DFT results

When Ni2Cu (#139) is calculated with DFT-PBEsol (remark: doubtful), the average of the 6 shortest interatomic distances from the Ni site is 2.359 Å.

When Pd2HgNiO4 (#12) is calculated with DFT (LDA), the average of the 6 shortest interatomic distances from the Ni site is 1.893 Å.

When VNiP2S6 (#5) is calculated with rVV10, the average of the 6 shortest interatomic distances from the Ni site is 2.489 Å.